DFT results

Within MACE-MPA-0 (machine-learned potential), BaSrTi2O6 (Pmm2) is found to have a formation energy per atom of -3.26 eV/atom.